Calculated properties

HSE gives ordered Al<sub>0.75</sub>Ga<sub>0.25</sub>O in #5 (remark: doubtful: it includes the strain energy of another functional's geometry) an alloy formation enthalpy from the Immm parent compounds GaO and AlO of -28.84 meV/atom.
mBEEF predicts that AlGaO2 in Imm2 (remark: doubtful: it includes the strain energy of another functional's geometry) has an alloy formation enthalpy from the Immm parent compounds GaO and AlO of -60.03 meV/atom.